AlN(10$\bar{1}$0) with one NH$_2$ adsorbed at each top-layer Al site and one H at each top-layer N site, surface N atom (bonded to 2 H and Al, and to Al of the adsorbate; donating 2 H bonds to N; level with the adsorbate-free surface's top heavy atom; one of 2 alike) beside the adsorbed product of the step N-AlMe(OiPr)* + N2H4 → N-Al(OiPr)(NHNH2)* + CH4 (earlier: AlMe2(OiPr) monomer binds at N-H and loses Me as CH4), at a coverage of 1.08/nm²
functional: HSE06 ΔSCF on r²SCAN+rVV10 geometries
remark: its lab check passed, but had no case like this; the product may have lower forms
N 1s BE (vs. E$_{vac}$ of the adsorbate-free surface, one-point calibration to experiment): 402.32 eV
N 1s relative binding energy (substrate line set to zero): 1.38 eV

5-coordinated surface site of FeF$_3$ (01$\bar{1}$2), reaction Fe(hfac)* + F* + Hhfac(g) → Fe(hfac)2* + HF(g) at a top Fe atom (originally bonded to 5 F), 1.33 nm^2 surface supercell
functional: HSE06-D3(BJ)//r²SCAN+rVV10
remark: not checked against measurements; a state may be metastable; crowded by its periodic images
ΔE$_{rxn}$ for the ligand-uptake step: 1.48 eV

(2×1) dimer reconstruction of silicon (100) bearing one chemisorbed hydrogen atom on each dimer atom, reaction Si-H* + Ti(NMe2)4 → Si-NMe2* + TiH(NMe2)3 (ligand's swap with surface hydrogen), slab area 1.18 nm² per cell
functional: transition-state theory on r²SCAN+rVV10
remark: not checked against measurements; the products lie above the transition state
base-10 log of the elementary-step rate constant, in s⁻¹, from the adsorbed initial state at 100 °C: -0.3
base-10 log of the elementary-step rate constant, in s⁻¹, from the adsorbed initial state at 200 °C: 2.3
base-10 log of the elementary-step rate constant, in s⁻¹, from the adsorbed initial state at 300 °C: 4.1
base-10 log of the elementary-step rate constant, in s⁻¹, from the adsorbed initial state at 400 °C: 5.3

θ-alumina, Si–Mg defect pair (Si$_\text{Al}$–Mg$_\text{Al}$), charge -1, spin 1/2, on the Al site with 4 O at a mean 1.77 Å and the Al site with 6 O at a mean 1.93 Å, about C1 symmetry, nucleus: O with 1 Si at 1.77 Å and 3 Al at 1.96 to 2.03 Å, 1.77 Å from the atom with the most spin
functional: DD-PBE0 on HSE06 geometries
remark: this charge is never the stable one
a$_{iso}$(¹⁷O): -116 MHz
electron–nuclear dipolar coupling constant T for ¹⁷O (A∥ = A$_{iso}$ + 2T): -10.1 MHz
C$_Q$(¹⁷O): -2.71 MHz
N↑ − N↓ in the atom's Voronoi cell: 0.080 electrons

diffusion of the interstitial F along the Σ5 (210)[001] symmetric tilt grain boundary in CsCl-type NiAl
functional: r2SCAN meta-GGA
remark: not checked against measurements
migration barrier E$_m$, [001] direction: 0.13 eV
migration barrier E$_m$, [1$\bar{2}$0] direction: 1.96 eV
migration barrier along the easiest direction, referenced to bulk: -0.21 eV
migration barrier in the easiest direction minus the bulk's, plus the segregation energy: -2.25 eV

m-hafnium oxide, S–C defect pair (S$_\text{O}$–C$_\text{O}$), lowest-energy configuration for each charge state
functional: r2SCAN meta-GGA
remark: not checked against measurements
P$_{min}$ (q = 0), lowest principal value of the elastic dipole tensor P$_{ij}$ (P > 0 for expansion): 2.2 eV
middle principal value of the elastic dipole tensor P$_{ij}$ at q = 0 (positive = expands the crystal): 6.1 eV
elastic dipole tensor, max. principal value (q = 0, > 0 for expansion): 24.6 eV

In adatom on θ-TaN(0001) with 1 ML NH at the next N sites
functional: rev-vdW-DF2
remark: an idealized termination
minimum adatom–N distance in the ground-state adsorption geometry: 2.42 angstrom
vertical adatom height in the most favourable adsorption site, referenced to the clean surface's outermost atom: 0.78 angstrom
net Bader charge at the lowest-energy adsorption site: 0.62 e
abs(m$_s$) of the adatom from Hirshfeld partitioning, lowest-energy adsorption site: 0.00 μB

one extra Ag atom in amorphous SiC:H containing 42% H, q = 0, average of the lowest-energy sites of the cells
functional: r2SCAN meta-GGA
remark: this method missed its lab check; the glass is a bond-switching model
separation of the silver atom from its closest neighbor: 2.00 angstrom